Calculated properties

NbTaSi4 (space group F222) / PBE+SOC / average DOS within approximately ±0.2 eV of the Fermi level: 0.306 states/eV per atom
CuPt-ordered Ga2SbAs (space group R3m) / PBE+D2 (remark: doubtful) / average DOS within approximately ±0.2 eV of the Fermi level: 0.032 states/eV per atom
C1 N4 Ti5 (space group I4/m) / LDA / average DOS within approximately ±0.2 eV of the Fermi level: 0.364 states/eV per atom
As2 Ga1 In2 N1 (space group Imm2) / WC / average DOS within approximately ±0.2 eV of the Fermi level: 0.111 states/eV per atom
Ni1 Ru1 Si4 (space group R-3m), cell parameters taken from RuIrSi4 / PBE / average DOS within approximately ±0.2 eV of the Fermi level: 0.453 states/eV per atom
Cl6 Li3 W1 (space group Fm-3m) / LAK / average DOS within approximately ±0.2 eV of the Fermi level: 0.952 states/eV per atom
In1 Pd1 Rb1 (space group F-43m), at 1.5 GPa / LDA / average DOS within approximately ±0.2 eV of the Fermi level: 0.499 states/eV per atom / average Fermi velocity: 4.580 10⁵ m/s
C1 Si1 Ta2 (space group R-3m) / r2SCAN / average DOS within approximately ±0.2 eV of the Fermi level: 0.633 states/eV per atom / average Fermi velocity: 5.320 10⁵ m/s
LuGa3 (space group Pm-3m), +4.5% uniaxial strain along [111], other dimensions held / BLYP / average DOS within approximately ±0.2 eV of the Fermi level: 0.401 states/eV per atom / average Fermi velocity: 7.469 10⁵ m/s / strain energy: 10.76 meV atom⁻¹ / uniaxial tensile stress (negative in compression): 3.183 GPa
C1 N2 Ta2 Ti1 (space group P-3m1) / WC / average DOS within approximately ±0.2 eV of the Fermi level: 0.401 states/eV per atom
S1 Se1 Ti1, freestanding sheet, strained +3% along both in-plane axes / PBEsol (remark: doubtful) / average DOS within approximately ±0.2 eV of the Fermi level: 0.185 states/eV per atom
B4 C4 Sc1 Sr1 (space group P4/m), -3% uniaxial deformation along [110], cell otherwise fixed / PBEsol / average DOS within approximately ±0.2 eV of the Fermi level: 0.118 states/eV per atom / strain energy: 15.50 meV atom⁻¹ / uniaxial tensile stress (negative in compression): -16.39 GPa
MnNbSe4 (space group P-6m2) / rev-vdW-DF2 / average DOS within approximately ±0.2 eV of the Fermi level: 0.848 states/eV per atom / degree of spin polarisation around E_F: -25.94 % / max. atomic spin moment m_s: 2.464 Bohr magnetons
As1 Bi1 Mn1 V1 (space group P3m1) / r2SCAN / average DOS within approximately ±0.2 eV of the Fermi level: 0.639 states/eV per atom / average Fermi velocity: 3.035 10⁵ m/s / degree of spin polarisation around E_F: 7.37 % / max. atomic spin moment m_s: 3.325 Bohr magnetons
Sb2GaP3 (space group P-6m2) / TPSS / average DOS within approximately ±0.2 eV of the Fermi level: 0.364 states/eV per atom
Se4 Ta1 V1 (space group Cmmm) / vdW-DF / average DOS within approximately ±0.2 eV of the Fermi level: 0.672 states/eV per atom / degree of spin polarisation around E_F: 77.54 % / max. atomic spin moment m_s: 1.885 Bohr magnetons
C2 Nb3 (space group P6_3/mmc) / LAK / average DOS within approximately ±0.2 eV of the Fermi level: 0.578 states/eV per atom
Si2 Ta2 V1 Zr1 (space group Amm2), at 6 GPa / r2SCAN / average DOS within approximately ±0.2 eV of the Fermi level: 0.634 states/eV per atom
Fe1 La2 Mn1 O6 (space group P4/mmm) / PBE / average DOS within approximately ±0.2 eV of the Fermi level: 0.310 states/eV per atom / degree of spin polarisation around E_F: -42.88 %
Ru3Cu3Al2 (space group R-3m) / PBEsol / average DOS within approximately ±0.2 eV of the Fermi level: 0.717 states/eV per atom
Nb1 O5 W1 (space group Amm2), (001) in-plane biaxial strain of +2.4%, no out-of-plane cell relaxation / PBE / average DOS within approximately ±0.2 eV of the Fermi level: 0.509 states/eV per atom / strain energy: 26.28 meV atom⁻¹ / average of the two in-plane principal stresses (tension taken as positive): 11.95 GPa
Al1 Eu1 P2 Zn1 (space group P2_1/m), uniaxial strain ε = +1.5% along [010] / PBE (remark: doubtful) / average DOS within approximately ±0.2 eV of the Fermi level: 0.304 states/eV per atom / degree of spin polarisation around E_F: 18.86 % / strain energy: 0.909 meV atom⁻¹
Hf1 Mn1 O6 Sr2 (space group P4/mmm), cell parameters taken from Sr2HfTiO6 / PBE (remark: doubtful) / average DOS within approximately ±0.2 eV of the Fermi level: 0.183 states/eV per atom / degree of spin polarisation around E_F: 37.37 %
C3 Ge1 Si4 (space group R3m) / r2SCAN / average DOS within approximately ±0.2 eV of the Fermi level: 0.216 states/eV per atom